Simulation summary

| Compound | Space group | Case | Theory | Remark | Surface energy γ [J/m2] |
|---|---|---|---|---|---|
| MoNiB2 | P21/m | (010) surface, 4.5 Å film | DFT-LDA | doubtful: it includes the strain energy of another functional's geometry | 3.81 |